Computed values

We ran RPBE//r2SCAN+rVV10 on the reaction O-SiH2(NHtBu)* + iPrOH → O-SiH2(OiPr)* + tBuNH2 (co-reactant's ligand exchange; following O-H* + SiH2(NHtBu)2 → O-SiH2(NHtBu)* + tBuNH2; the grafted Si is bonded to one O of the surface) on SiO$_2$(101) (α-cristobalite, 4.9 single silanols/nm²) (slab area 1.63 nm² per cell) (remark: r2SCAN+rVV10 missed its lab check on barriers; a higher saddle may lie on the way) and found that its activation barrier (from the adsorbed state) is 1.08 eV and its transition-state energy (relative to the separated reactants) is 0.85 eV.